First-principles data

rhombohedral aluminum carbide (R-3m, #166), biaxially strained by -2% in the (10-10) plane by PET-MAD-S 1.6 (machine-learned potential) => energy relative to the unstrained cell 9.843 meV/atom, mean in-plane stress, positive in tension -7.022 GPa
orthorhombic ordered PbGe0.25Sn0.75 (Cmm2, #35), +3.6% [001] uniaxial strain, lateral dimensions fixed by PET-MAD-S 1.6 (machine-learned potential) => energy relative to the unstrained cell 7.548 meV/atom, uniaxial stress, positive in tension 1.783 GPa
spinel ZnGa2O4 (Fd-3m), +3% uniaxial strain along [110], other dimensions held by GFN1-xTB (tight binding) => energy relative to the unstrained cell 4.498 meV/atom, uniaxial stress, positive in tension 3.928 GPa
rhombohedral ordered Ba0.5Sr0.5Te (R-3m, #166), +3% uniaxial strain parallel to [11-20] by r2SCAN => energy relative to the unstrained cell 4.636 meV/atom, uniaxial stress, positive in tension 1.218 GPa
tetragonal perovskite strontium hafnate, +4.5% biaxial strain in (100), no Poisson relaxation by PET-OMat-S (machine-learned potential) => energy relative to the unstrained cell 60.37 meV/atom, mean in-plane stress, positive in tension 13.87 GPa
orthorhombic ordered SrSe0.8Te0.2 (Immm, #71), +1.2% uniaxial strain parallel to [001] by r2SCAN => energy relative to the unstrained cell 0.887 meV/atom, uniaxial stress, positive in tension 0.735 GPa
rock-salt tantalum carbide, +3% uniaxial strain parallel to [111] by PET-MAD-S 1.6 (machine-learned potential) => energy relative to the unstrained cell 7.320 meV/atom, uniaxial stress, positive in tension 7.462 GPa
triclinic vanadium(V) oxide (P-1, #2), -1% uniaxial strain parallel to [100] by rVV10 => energy relative to the unstrained cell 0.120 meV/atom, uniaxial stress, positive in tension -0.310 GPa
monoclinic bismuth tetratitanate (C2/m, #12), -1% uniaxial strain parallel to [010] by PBEsol => energy relative to the unstrained cell 0.904 meV/atom, uniaxial stress, positive in tension -2.379 GPa
orthorhombic ordered Mg0.5Zn0.5O (Pmmn, #59), biaxially strained by +0.75% in the (100) plane by LDA => energy relative to the unstrained cell 1.260 meV/atom, mean in-plane stress, positive in tension 2.931 GPa
tetragonal SrCu2O2 (I41/amd, #141), +1% uniaxial strain parallel to [001] by r2SCAN+D4 => energy relative to the unstrained cell 0.630 meV/atom, uniaxial stress, positive in tension 1.397 GPa
rhombohedral Pt2Au3 (R-3m, #166), biaxially strained by +2% in the (0001) plane by OFR2 (remark: doubtful) => energy relative to the unstrained cell 9.888 meV/atom
trigonal GaAl2P3 (P3m1, #156), -0.8% uniaxial strain parallel to [0001] by GFN1-xTB (tight binding) => energy relative to the unstrained cell 0.455 meV/atom, uniaxial stress, positive in tension -0.908 GPa
GeSi5 (P3m1), -0.75% biaxial strain in the (0001) plane by PET-OMAD-S (machine-learned potential) => energy relative to the unstrained cell 1.350 meV/atom, mean in-plane stress, positive in tension -1.428 GPa
Cs4TlI4Cl (I4), -1.6% uniaxial strain along [100] by LDA => energy relative to the unstrained cell 0.739 meV/atom, uniaxial stress, positive in tension -0.308 GPa
YSc2InN4 (P4mm), +0.75% biaxial strain in the (001) plane by r2SCAN => energy relative to the unstrained cell 1.388 meV/atom, mean in-plane stress, positive in tension 2.575 GPa
monoclinic silver tetrachloroaurate (C2/c, #15), biaxially strained by -1% in the (001) plane by r2SCAN+D3(BJ)-ATM+SOC => energy relative to the unstrained cell 0.262 meV/atom, mean in-plane stress, positive in tension -0.179 GPa
orthorhombic Mg2ZnO3 (Immm, #71), strained +2.4% in shear between [010] and [100] by r2SCAN => energy relative to the unstrained cell 2.293 meV/atom, shear stress 3.244 GPa
BaTaNbO6 (Cm), +1.5% uniaxial strain along [001] by r2SCAN+SOC => energy relative to the unstrained cell 1.319 meV/atom, uniaxial stress, positive in tension 1.750 GPa
tetragonal ordered Hg0.8Zn0.2S (I-4m2, #119), +1% uniaxial strain parallel to [100] by optB88-vdW => energy relative to the unstrained cell 0.302 meV/atom, uniaxial stress, positive in tension 0.420 GPa
In2Te5 (I4/m), -1.5% biaxial strain in the (001) plane by PET-OMAD-S (machine-learned potential) => energy relative to the unstrained cell 2.399 meV/atom, mean in-plane stress, positive in tension -0.832 GPa
trigonal BaIrPdO6 (P312, #149), -2.4% biaxial strain in (0001), no Poisson relaxation by MACE-MPA-0 (machine-learned potential) => energy relative to the unstrained cell 13.04 meV/atom, mean in-plane stress, positive in tension -5.733 GPa
2H-silicon carbide, -1.5% uniaxial strain parallel to [0001] by PBEsol => energy relative to the unstrained cell 4.069 meV/atom, uniaxial stress, positive in tension -8.186 GPa
LiHg2AlSe4 (I-4), +3% biaxial strain in the (110) plane by PBEsol => energy relative to the unstrained cell 10.90 meV/atom, mean in-plane stress, positive in tension 2.243 GPa
trigonal InGaSeTe (P3m1, #156), biaxially strained by -1.5% in the (0001) plane by MACE-MPA-0+D3(BJ) (machine-learned potential) => energy relative to the unstrained cell 3.215 meV/atom, mean in-plane stress, positive in tension -1.175 GPa
OsGa3 (P42/mnm), -1.2% biaxial strain in the (001) plane by r2SCAN => energy relative to the unstrained cell 3.964 meV/atom, mean in-plane stress, positive in tension -3.028 GPa
ScAlN2 (I41/amd), +1.5% biaxial strain in the (001) plane, other dimensions held by PBEsol => energy relative to the unstrained cell 6.240 meV/atom, mean in-plane stress, positive in tension 6.753 GPa
orthorhombic In2Ga3P2As3 (Imm2, #44), biaxially strained by +2% in the (001) plane by PET-MAD-S 1.6 (machine-learned potential) => energy relative to the unstrained cell 5.762 meV/atom, mean in-plane stress, positive in tension 1.863 GPa
HfAuAl (F-43m), +1% biaxial strain in the (001) plane, other dimensions held by PBEsol => energy relative to the unstrained cell 3.372 meV/atom, mean in-plane stress, positive in tension 2.873 GPa
scheelite-type calcium molybdate, biaxially strained by +1% in the (110) plane by MACE-MPA-0 (machine-learned potential) => energy relative to the unstrained cell 0.986 meV/atom, mean in-plane stress, positive in tension 1.130 GPa
orthorhombic Sc3As2S (Immm, #71), biaxially strained by -3% in the (100) plane by PBEsol => energy relative to the unstrained cell 22.73 meV/atom, mean in-plane stress, positive in tension -6.720 GPa
Mg2SiO4 (Fd-3m), -3% uniaxial strain along [111] by PBEsol => energy relative to the unstrained cell 8.612 meV/atom, uniaxial stress, positive in tension -9.404 GPa